Simulation summary

wurtzite AlN in P6$_{3}$mc, no. 186, Na$_\text{Al}$, spin-polarized, total moment 3 μB at charge state +1 and 2 μB at charge state 0; HISS (remark: the spin is unsure; such barriers missed their lab check, and real ones can be far lower); activation barrier for capture of a hole at charge 0, Marcus model: 0.07 eV
3C-SiC(001) 2×1 covered by H, neutral Sn atom on Si's site, 1.52 nm² slab cell; RPBE//r²SCAN+rVV10 (remark: r2SCAN+rVV10 missed its lab check); layer-9-to-top-layer segregation energy, negative values favour segregation: -1.40 eV; E$_{seg}$(9→3), inter-row site, negative = favourable: -0.17 eV; E(layer 3, under a dimer row) − E(layer 9): -0.04 eV